{"formula": "removal of one fluorine atom from an isolated InF3(C2H4) molecule to leave InF2(C2H4)", "xc": "B2GP-PLYP-D3(BJ)//ωB97X-D3(BJ)", "remark": "not checked against measurements", "bond dissociation energy at 0 K [eV]": 4.63}
{"formula": "gas-phase dissociation Ru(CO)(PMe3) → Ru(CO) + PMe3", "xc": "ωB97M-V//ωB97X-D3(BJ)", "remark": "not checked against measurements; a ground state's spin is unsure", "bond dissociation energy at 0 K [eV]": 1.57}
{"formula": "gas-phase dissociation HfCl3(OMe) → HfCl3 + OCH3", "xc": "PBE0-D3(BJ)//ωB97X-D3(BJ)", "remark": "not checked against measurements", "bond dissociation energy at 0 K [eV]": 5.18}
{"formula": "gas-phase dissociation ZrCl4(NMe3) → ZrCl4 + NMe3", "xc": "r2SCAN-D4//ωB97X-D3(BJ)", "remark": "not checked against measurements", "bond dissociation energy at 0 K [eV]": 0.95}
{"formula": "gas-phase dissociation B(OiPr) → B + OiPr", "xc": "PBE0-D3(BJ)//ωB97X-D3(BJ)", "remark": "not checked against measurements", "bond dissociation energy at 0 K [eV]": 6.21}
{"formula": "gas-phase dissociation ZrCl3(OEt) → ZrCl3 + OEt", "xc": "r2SCAN-D4//ωB97X-D3(BJ)", "remark": "not checked against measurements; a structure keeps a stray imaginary mode", "bond dissociation energy at 0 K [eV]": 4.83}
{"formula": "gas-phase dissociation HfCpH → HfCp + H", "xc": "r2SCAN-D4//ωB97X-D3(BJ)", "remark": "not checked against measurements; a ground state's spin is unsure; a structure keeps a stray imaginary mode", "bond dissociation energy at 0 K [eV]": 3.10}
{"formula": "the gas-phase dissociation CH2=CMeCOOMe → CH3OC(O)CCH2 + CH3", "case": "parent molecule: methyl methacrylate", "xc": "r2SCAN-D4//ωB97X-D3(BJ)", "remark": "not checked against measurements", "bond dissociation energy at 0 K [eV]": 3.95}
{"formula": "removal of one hydrogen atom from an isolated TiHCl3 molecule to leave TiCl3", "xc": "CCSD(T)//ωB97X-D3(BJ)", "remark": "not checked against measurements; some of this molecule's thresholds have a large triples correction", "bond dissociation energy at 0 K [eV]": 2.26}
{"formula": "the gas-phase dissociation HNiPr2 → (CH3)2CHNHC(CH3)2 + H", "case": "parent molecule: diisopropylamine", "xc": "B2GP-PLYP-D3(BJ)//ωB97X-D3(BJ)", "remark": "not checked against measurements", "bond dissociation energy at 0 K [eV]": 3.70}
{"formula": "the gas-phase dissociation IrCp → Ir + Cp", "xc": "r2SCAN-D4//ωB97X-D3(BJ)", "remark": "not checked against measurements; includes a large, rough spin-orbit shift", "bond dissociation energy at 0 K [eV]": 3.04}
{"formula": "gas-phase dissociation SiCl3(OiPr) → SiCl2(OiPr) + Cl", "xc": "PBE0-D3(BJ)//ωB97X-D3(BJ)", "remark": "not checked against measurements", "bond dissociation energy at 0 K [eV]": 4.70}